Computed values

[HSE06] Ag2CdGeS2Te2 [C2]: mean distance from Ag to its 2 nearest neighbours = 2.567 Å